ZnGaInO4 (space group P2/m), complex formed by Zn on the Ga site and Zn on the Ga site, Ga and Zn ordered in rows, charge 0, spin 1, about C2h symmetry, nucleus: In with 6 O at 2.16 to 2.21 Å, 3.27 Å from the atom with the most spin, mean of 2 alike; PBEsol on HSE06 geometries (remark: a mean over unlike nuclei or directions; not a gapped ground state in this method; the isotropic part lacks core polarization); indium-115 isotropic HFC constant -17.0 MHz; ¹¹⁵In anisotropic HF coupling A_aniso (A∥ = A_iso + 2A_aniso) -0.12 MHz
bixbyite In2O3 (space group Ia-3), S on O's site, charge +3, spin 1/2, about C1 symmetry, nucleus: In with 5 O at 2.07 to 2.25 Å and 1 S at 2.63 Å, 2.63 Å from the atom with the most spin; r2SCAN on HSE06 geometries (remark: this charge is never the stable one; the isotropic part lacks core polarization); indium-115 isotropic HFC constant -83.2 MHz; ¹¹⁵In anisotropic HF coupling A_aniso (A∥ = A_iso + 2A_aniso) 2.17 MHz
zinc-blende InP (space group F-43m), indium–phosphorus divacancy, charge +1, spin 1/2, about Cs symmetry, nucleus: In with 4 P at 2.53 to 2.58 Å, 2.55 Å from the atom with the most spin, mean of 2 alike; PBEsol on HSE06 geometries (remark: the isotropic part lacks core polarization); indium-115 isotropic HFC constant -73.5 MHz; ¹¹⁵In anisotropic HF coupling A_aniso (A∥ = A_iso + 2A_aniso) 4.24 MHz